Simulation summary

Crystal  Space group  Method  Atomic volume [A^3/atom]
Li5AgBi2  P-4m2  PBE  19.5
HfOS  P4/nmm  r2SCAN  13.5
NiFe2O2F4  C2/m  PBE  11.2
Lu3SbF12  R3  r2SCAN  18.3
CuBeP  F-43m  r2SCAN  12.6
Cs2BiAlO4  Pmn21  r2SCAN  20.8
KNi4As3  P4/mmm  r2SCAN  17.4
Sr2MgP2  Ibam  HSE06  26.5
Cr3F7  P21/m  r²SCAN+U  13.0
CsSbP2O7  P312  r2SCAN  16.3
Sr2TaMoO6  P21/c  r²SCAN+U  13.1
K2LaBiSe4  P2/m  r²SCAN+rVV10  30.9